Q: What does r2SCAN give for actinium manganese nitride (AcMnN2) (space group Cmce)?
A: The relative mass loss Δm/m_0 for the first N2 release step is 4.5 %.